Relaxed structures from a DFT study of Mg on Si's site at the Si core of the 90° Shockley partial in SiC (F-43m)

They can include metastable forms and reference structures, such as a clean host or a free molecule. Learned potentials proposed many of the starting structures, and made any amorphous part.

The defect in the dipole's cell (C288MgSi287), relaxed in r2SCAN:
576
Lattice="15.0888 -15.1411 0.0158 16.9147 15.1411 -0.0209 0 0 12.3218" pbc="T T T"
C 15.714 -12.928 0.014
Si 17.459 -12.281 0.017
C 12.055 -10.419 0.012
C 17.396 -10.397 0.011
Si 13.837 -9.781 0.012
C 8.443 -7.885 0.019
C 13.825 -7.889 0.007
Si 15.607 -7.254 0.005
Si 10.243 -7.245 0.006
C 20.927 -5.376 0.004
Si 22.7 -4.781 0.02
Si 6.618 -4.689 0.014
C 22.753 -2.896 0.021
C 27.848 -2.916 0.007
C 6.565 -2.776 0.012
Si 2.885 -2.196 0.017
C 2.631 -0.306 0.04
Si 0.816 0.322 0.008
Si 6.069 0.409 0.035
C 27.268 2.156 0.006
C 5.876 2.275 -0.004
Si 29.044 2.827 -0.004
C 18.146 4.733 -0.002
C 23.546 4.682 0.029
C 12.857 4.765 -0.002
Si 25.349 5.328 0.006
Si 14.616 5.374 -0.003
Si 19.944 5.354 0.004
C 9.338 7.249 -0.003
C 14.634 7.256 0.003
C 19.967 7.257 0.002
Si 11.104 7.855 0.017
Si 16.398 7.886 -0.002
Si 21.758 7.89 0.008
C 11.082 9.718 0.046
C 16.366 9.776 -0.004
C 21.743 9.8 0
Si 12.828 10.356 0.004
Si 18.131 10.409 -0.006
C 18.04 12.3 -0.012
Si 14.473 12.907 -0.016
Si 23.539 2.756 0.065
Si 24.523 -2.321 0.169
C 25.057 -0.498 0.606
C 26.592 -0.493 1.316
C 13.055 -12.938 1.549
C 20.03 -10.357 1.536
C 11.131 -7.893 1.549
C 16.492 -7.886 1.545
C 21.775 -7.874 1.539
Si 12.931 -7.259 1.547
Si 23.547 -7.285 1.55
Si 18.26 -7.247 1.544
C 12.968 -5.363 1.545
C 18.292 -5.368 1.54
Si 9.374 -4.679 1.521
Si 14.771 -4.731 1.542
Si 20.065 -4.749 1.543
C 20.149 -2.866 1.535
C 9.416 -2.758 1.48
C 14.876 -2.842 1.54
Si 11.334 -2.16 1.531
Si 16.689 -2.205 1.532
C 22.17 -0.379 1.486
C 16.923 -0.32 1.517
Si 13.397 0.319 1.524
Si 18.748 0.31 1.492
Si 30.177 0.31 1.513
Si 8.47 0.539 1.495
C 3.264 2.233 1.541
C 13.607 2.214 1.526
C 18.95 2.199 1.523
C 8.405 2.336 1.516
Si 15.392 2.84 1.528
Si 20.785 2.804 1.53
Si 4.977 2.922 1.533
Si 10.21 2.939 1.516
C 15.482 4.733 1.537
C 20.841 4.709 1.541
C 26.242 4.663 1.54
Si 6.695 5.416 1.514
Si 11.977 5.374 1.538
Si 17.263 5.364 1.537
C 17.288 7.259 1.539
Si 13.744 7.87 1.544
Si 19.069 7.89 1.54
C 13.714 9.749 1.547
C 19.046 9.79 1.537
Si 15.464 10.394 1.536
Si 20.828 10.432 1.539
C 15.375 12.28 1.525
Si 17.114 12.929 1.526
C 16.895 14.821 1.522
Si 14.815 -12.297 1.553
C 14.74 -10.41 1.551
Si 11.131 -9.808 1.554
Si 16.505 -9.77 1.55
Si 7.544 -7.237 1.561
C 23.542 -5.439 1.557
C 7.552 -5.303 1.553
Si 25.292 -4.835 1.624
C 3.841 -2.806 1.56
Si 21.923 -2.269 1.55
Si 26.967 -2.329 1.554
Si 5.63 -2.146 1.575
C 11.651 -0.35 1.638
C 5.369 -0.246 1.618
Si 3.483 0.353 1.569
Si 26.267 2.725 1.553
C 10.194 4.799 1.554
Si 22.649 5.326 1.567
C 11.982 7.242 1.555
C 22.665 7.251 1.551
C 25.264 -2.992 1.714
C 24.381 2.108 1.656
Si 23.918 0.233 1.867
C 9.069 -0.3 3.003
C 19.541 -0.334 3.048
C 29.283 -0.337 3.013
Si 21.335 0.27 3.014
Si 27.403 0.264 2.964
C 15.717 -12.928 3.093
Si 17.462 -12.283 3.1
C 12.051 -10.427 3.091
C 17.395 -10.402 3.091
Si 13.835 -9.787 3.089
Si 19.146 -9.752 3.088
C 8.441 -7.89 3.099
C 13.825 -7.895 3.085
C 19.131 -7.884 3.084
Si 15.608 -7.258 3.084
Si 20.893 -7.266 3.082
Si 10.238 -7.242 3.088
C 15.647 -5.371 3.079
C 20.903 -5.411 3.083
C 10.26 -5.319 3.08
Si 22.669 -4.84 3.09
Si 12.087 -4.72 3.089
Si 17.43 -4.734 3.079
Si 6.653 -4.65 3.1
C 22.676 -3.015 3.086
C 27.851 -2.902 3.102
C 12.164 -2.837 3.096
C 17.534 -2.848 3.072
C 6.648 -2.676 3.104
Si 2.874 -2.198 3.094
Si 14.012 -2.197 3.079
Si 19.322 -2.222 3.071
Si 8.595 -2.143 3.052
C 2.637 -0.305 3.093
C 14.254 -0.31 3.08
Si 0.827 0.323 3.074
Si 10.861 0.342 3.091
Si 16.074 0.32 3.066
C 10.995 2.236 3.068
C 16.265 2.209 3.066
C 21.652 2.157 3.093
C 27.244 2.162 3.065
C 5.81 2.371 3.089
Si 12.774 2.85 3.068
Si 18.07 2.838 3.066
Si 29.033 2.816 3.062
Si 7.557 2.993 3.07
C 12.836 4.734 3.08
C 18.15 4.733 3.074
C 23.542 4.68 3.129
C 7.569 4.828 3.06
Si 25.35 5.323 3.088
Si 9.339 5.416 3.081
Si 14.609 5.359 3.077
Si 19.948 5.355 3.08
C 14.625 7.244 3.083
C 9.333 7.266 3.086
C 19.974 7.263 3.08
Si 11.106 7.851 3.1
Si 16.393 7.88 3.079
Si 21.769 7.9 3.087
C 11.091 9.703 3.128
C 16.362 9.77 3.076
C 21.763 9.826 3.079
Si 12.828 10.359 3.093
Si 18.126 10.405 3.075
C 18.033 12.297 3.067
Si 14.468 12.916 3.057
Si 6.002 0.528 3.239
Si 23.528 2.756 3.184
Si 24.357 -2.345 3.266
C 23.844 -0.511 3.729
Si 8.094 0.527 4.332
C 22.303 -0.498 4.4
C 26.736 -0.38 4.548
C 13.04 -12.942 4.625
Si 14.809 -12.304 4.632
C 14.736 -10.416 4.63
C 20.023 -10.354 4.641
Si 11.15 -9.787 4.632
Si 16.502 -9.775 4.631
C 11.142 -7.883 4.626
C 16.489 -7.89 4.625
C 21.773 -7.867 4.626
Si 12.939 -7.26 4.626
Si 18.257 -7.251 4.624
Si 23.544 -7.272 4.639
Si 7.543 -7.239 4.64
C 12.978 -5.37 4.621
C 18.287 -5.375 4.62
C 23.542 -5.419 4.644
C 7.55 -5.308 4.638
Si 20.059 -4.762 4.62
Si 9.369 -4.678 4.632
Si 14.777 -4.734 4.618
C 20.135 -2.889 4.615
C 3.811 -2.832 4.63
C 9.404 -2.751 4.637
C 14.886 -2.846 4.611
Si 21.905 -2.324 4.608
Si 26.961 -2.272 4.632
Si 5.579 -2.152 4.64
Si 11.304 -2.163 4.645
Si 16.695 -2.205 4.611
C 16.926 -0.319 4.602
Si 13.422 0.334 4.632
Si 18.732 0.315 4.592
Si 30.156 0.307 4.573
C 3.25 2.23 4.632
C 13.624 2.219 4.613
C 18.939 2.205 4.609
C 8.427 2.334 4.576
Si 15.411 2.843 4.609
Si 20.767 2.818 4.617
Si 26.338 2.805 4.638
Si 4.966 2.923 4.641
Si 10.193 2.911 4.603
C 15.486 4.733 4.617
C 20.834 4.719 4.625
C 26.278 4.708 4.623
C 10.207 4.776 4.612
Si 22.642 5.337 4.649
Si 6.689 5.42 4.609
Si 11.98 5.372 4.623
Si 17.267 5.362 4.616
C 11.984 7.239 4.636
C 17.286 7.255 4.618
C 22.662 7.256 4.632
Si 13.746 7.867 4.625
Si 19.067 7.884 4.62
C 13.717 9.742 4.627
C 19.038 9.78 4.615
Si 15.463 10.395 4.615
Si 20.816 10.418 4.618
C 15.374 12.286 4.603
Si 17.114 12.93 4.605
C 16.897 14.823 4.589
Si 25.301 -4.822 4.682
C 25.279 -2.971 4.739
C 5.169 -0.283 4.696
C 11.556 -0.273 4.694
Si 3.42 0.338 4.657
C 24.555 2.141 4.741
Si 24.988 0.26 4.953
C 7.811 -0.287 6
Si 21.509 0.261 6.043
C 12.202 -2.839 6.148
Si 19.335 -2.218 6.147
Si 8.325 -2.148 6.111
C 14.297 -0.319 6.142
C 19.632 -0.336 6.093
C 29.366 -0.34 6.129
Si 16.091 0.321 6.138
Si 27.569 0.263 6.082
C 21.685 2.159 6.134
Si 18.072 2.841 6.15
Si 7.58 2.949 6.127
C 7.572 4.801 6.137
C 18.035 12.298 6.149
Si 14.474 12.907 6.145
C 15.709 -12.93 6.176
Si 17.454 -12.284 6.182
C 12.055 -10.421 6.174
C 17.393 -10.398 6.174
Si 13.838 -9.786 6.172
Si 19.142 -9.736 6.172
C 8.443 -7.886 6.18
C 13.828 -7.897 6.166
C 19.134 -7.865 6.167
Si 15.609 -7.258 6.166
Si 10.243 -7.249 6.168
Si 20.902 -7.243 6.165
C 15.648 -5.369 6.16
C 20.925 -5.373 6.166
C 10.276 -5.338 6.156
Si 22.698 -4.777 6.181
Si 6.602 -4.701 6.177
Si 12.098 -4.728 6.157
Si 17.432 -4.733 6.159
C 22.752 -2.893 6.182
C 27.848 -2.916 6.168
C 6.527 -2.807 6.175
C 17.54 -2.845 6.152
Si 2.878 -2.198 6.179
Si 14.039 -2.203 6.151
C 2.625 -0.309 6.204
Si 0.815 0.321 6.171
Si 6.044 0.365 6.203
C 16.272 2.21 6.15
C 27.268 2.156 6.167
C 5.869 2.26 6.158
C 11.063 2.35 6.151
Si 23.54 2.756 6.225
Si 29.044 2.826 6.157
Si 12.819 2.897 6.155
C 18.148 4.733 6.158
C 23.546 4.681 6.19
C 12.862 4.765 6.163
Si 25.35 5.327 6.167
Si 9.341 5.396 6.15
Si 14.625 5.376 6.16
Si 19.944 5.353 6.164
C 9.336 7.25 6.157
C 14.634 7.255 6.164
C 19.964 7.253 6.163
Si 11.103 7.855 6.179
Si 16.398 7.886 6.16
Si 21.754 7.884 6.169
C 11.081 9.719 6.207
C 16.364 9.775 6.157
C 21.732 9.787 6.16
Si 12.828 10.356 6.165
Si 18.128 10.407 6.156
Si 24.523 -2.32 6.33
Si 10.912 0.501 6.282
C 25.057 -0.497 6.767
Si 8.82 0.515 7.345
C 26.592 -0.493 7.477
C 9.416 -2.737 7.615
C 22.169 -0.378 7.647
C 8.445 2.328 7.64
C 13.054 -12.938 7.711
Si 14.815 -12.298 7.717
C 14.739 -10.412 7.714
C 20.028 -10.364 7.699
Si 11.131 -9.81 7.715
Si 16.504 -9.771 7.713
C 11.132 -7.896 7.709
C 16.491 -7.886 7.708
C 21.772 -7.872 7.7
Si 12.935 -7.267 7.704
Si 23.543 -7.281 7.708
Si 7.545 -7.235 7.722
Si 18.259 -7.246 7.707
C 12.976 -5.376 7.696
C 18.291 -5.366 7.702
C 23.54 -5.435 7.716
C 7.553 -5.301 7.711
Si 9.373 -4.668 7.673
Si 14.775 -4.735 7.699
Si 20.065 -4.747 7.705
C 20.148 -2.864 7.697
C 3.83 -2.814 7.722
C 14.887 -2.845 7.694
Si 21.922 -2.267 7.712
Si 26.967 -2.328 7.715
Si 11.356 -2.163 7.672
Si 16.699 -2.204 7.69
Si 5.615 -2.15 7.739
C 11.763 -0.308 7.691
C 16.946 -0.318 7.671
Si 3.486 0.345 7.739
Si 13.508 0.321 7.7
Si 18.76 0.312 7.65
Si 30.179 0.31 7.677
C 3.261 2.228 7.704
C 13.643 2.217 7.692
C 18.956 2.201 7.684
Si 26.267 2.725 7.714
Si 15.419 2.847 7.695
Si 20.789 2.805 7.692
Si 4.98 2.908 7.689
Si 10.202 2.952 7.689
C 15.491 4.736 7.699
C 20.843 4.71 7.702
C 26.242 4.663 7.701
C 10.214 4.803 7.696
Si 22.65 5.327 7.729
Si 6.691 5.415 7.674
Si 11.987 5.383 7.703
Si 17.27 5.367 7.699
C 11.987 7.247 7.715
C 17.289 7.259 7.7
C 22.666 7.251 7.711
Si 13.747 7.873 7.706
Si 19.069 7.889 7.701
C 13.715 9.751 7.709
C 19.043 9.787 7.698
Si 15.464 10.395 7.698
Si 20.823 10.428 7.7
C 15.376 12.281 7.687
Si 17.114 12.929 7.689
C 16.898 14.82 7.688
Si 25.291 -4.833 7.784
C 5.341 -0.259 7.798
C 24.381 2.108 7.817
C 25.264 -2.991 7.875
Si 23.917 0.234 8.029
C 9.11 -0.275 9.059
Si 27.403 0.264 9.125
Si 19.147 -9.754 9.247
C 13.825 -7.895 9.248
C 19.131 -7.885 9.246
Si 15.607 -7.257 9.246
Si 20.894 -7.267 9.243
Si 10.238 -7.238 9.246
C 15.646 -5.369 9.242
C 20.902 -5.411 9.245
C 10.262 -5.315 9.231
Si 12.093 -4.729 9.23
Si 17.429 -4.732 9.241
C 22.675 -3.014 9.248
C 12.184 -2.857 9.218
C 17.533 -2.846 9.236
Si 14.031 -2.194 9.233
Si 19.322 -2.219 9.235
Si 8.617 -2.105 9.19
C 14.328 -0.312 9.239
C 19.542 -0.332 9.214
C 29.283 -0.337 9.175
Si 0.833 0.323 9.242
Si 10.914 0.324 9.206
Si 16.109 0.32 9.229
Si 21.336 0.271 9.178
C 11.009 2.236 9.213
C 16.279 2.211 9.233
C 27.243 2.162 9.227
C 5.827 2.35 9.239
Si 12.783 2.849 9.233
Si 18.077 2.84 9.231
Si 29.033 2.816 9.224
Si 7.578 2.967 9.18
C 12.842 4.736 9.239
C 18.155 4.736 9.237
C 7.575 4.816 9.205
Si 25.35 5.325 9.249
Si 9.339 5.421 9.226
Si 14.613 5.361 9.24
Si 19.951 5.357 9.242
C 14.628 7.246 9.244
C 9.332 7.271 9.235
C 19.976 7.265 9.241
Si 16.395 7.882 9.241
Si 21.771 7.903 9.247
C 16.363 9.771 9.238
C 21.766 9.829 9.239
Si 18.127 10.406 9.237
C 18.034 12.297 9.23
Si 14.468 12.916 9.218
C 15.719 -12.929 9.257
Si 17.466 -12.285 9.261
C 12.051 -10.427 9.252
C 17.396 -10.403 9.254
Si 13.834 -9.787 9.251
C 8.442 -7.888 9.259
Si 22.668 -4.84 9.251
Si 6.659 -4.642 9.257
C 27.851 -2.901 9.263
C 6.655 -2.672 9.258
Si 2.877 -2.2 9.257
C 2.645 -0.307 9.268
C 21.653 2.159 9.256
Si 23.528 2.757 9.346
C 23.543 4.681 9.29
Si 11.106 7.853 9.26
C 11.091 9.705 9.288
Si 12.828 10.36 9.254
Si 24.356 -2.345 9.427
Si 6.04 0.504 9.389
C 23.843 -0.511 9.891
Si 8.153 0.543 10.408
C 22.302 -0.499 10.563
C 11.701 -0.37 10.652
C 26.735 -0.38 10.709
Si 30.156 0.308 10.735
C 8.433 2.347 10.714
C 10.202 4.8 10.746
C 13.041 -12.941 10.786
Si 14.81 -12.302 10.793
C 14.736 -10.413 10.793
C 20.031 -10.358 10.796
Si 11.149 -9.785 10.793
Si 16.503 -9.773 10.792
C 11.141 -7.879 10.786
C 16.489 -7.889 10.788
C 21.777 -7.874 10.784
Si 12.937 -7.254 10.786
Si 18.257 -7.251 10.784
Si 23.547 -7.275 10.797
Si 7.545 -7.235 10.8
C 12.973 -5.363 10.779
C 18.286 -5.374 10.782
C 23.543 -5.422 10.804
C 7.557 -5.301 10.796
Si 20.059 -4.762 10.782
Si 25.301 -4.823 10.843
Si 9.378 -4.668 10.784
Si 14.773 -4.73 10.78
C 20.134 -2.889 10.778
C 3.825 -2.826 10.792
C 14.882 -2.843 10.777
C 9.427 -2.741 10.779
Si 21.904 -2.325 10.77
Si 26.961 -2.272 10.793
Si 5.601 -2.153 10.797
Si 11.351 -2.162 10.765
Si 16.692 -2.202 10.776
C 16.93 -0.318 10.778
Si 3.443 0.34 10.825
Si 13.425 0.312 10.768
Si 18.731 0.315 10.761
C 3.262 2.23 10.792
C 13.616 2.211 10.774
C 18.94 2.206 10.775
Si 15.4 2.84 10.773
Si 20.767 2.819 10.78
Si 26.338 2.805 10.799
Si 4.979 2.92 10.782
Si 10.199 2.932 10.758
C 15.486 4.733 10.778
C 20.835 4.721 10.787
C 26.278 4.709 10.784
Si 22.643 5.34 10.811
Si 6.7 5.41 10.758
Si 11.978 5.376 10.781
Si 17.266 5.362 10.778
C 11.985 7.243 10.795
C 17.288 7.256 10.78
C 22.664 7.26 10.793
Si 13.746 7.868 10.786
Si 19.069 7.886 10.781
C 13.718 9.744 10.787
C 19.043 9.783 10.776
Si 15.464 10.396 10.777
Si 20.823 10.422 10.778
C 15.375 12.287 10.765
Si 17.115 12.931 10.767
C 16.896 14.823 10.751
C 25.279 -2.971 10.899
C 5.219 -0.281 10.873
C 24.555 2.142 10.902
Si 24.988 0.26 11.114
C 8.079 -0.247 12.21
Si 21.507 0.261 12.207
Si 27.568 0.263 12.243
Si 19.146 -9.736 12.327
C 19.137 -7.866 12.325
Si 20.905 -7.247 12.323
C 15.644 -5.366 12.323
C 10.274 -5.334 12.316
Si 12.094 -4.717 12.321
Si 17.43 -4.732 12.322
C 12.193 -2.833 12.316
C 17.535 -2.845 12.317
Si 8.392 -2.163 12.283
Si 14.024 -2.198 12.317
Si 19.332 -2.218 12.31
C 14.264 -0.318 12.316
C 19.628 -0.337 12.26
C 29.364 -0.34 12.289
Si 16.064 0.319 12.309
Mg 10.75 0.406 12.252
C 16.261 2.208 12.314
C 21.684 2.159 12.297
C 10.999 2.439 12.301
Si 18.063 2.84 12.312
Si 12.759 2.882 12.308
Si 7.589 2.954 12.264
C 7.58 4.799 12.298
Si 9.35 5.394 12.306
